Simulation summary

At the HSE level, the (100) surface of Ti3CN2 in P4/nmm (7.5 Å film) shows a vacuum work function of 3.2 eV.

At the DFT-LDA level, a (100) slab of BaAu2SnSb in I-4m2 (4.7 Å thick film) shows a vacuum work function of 3.5 eV.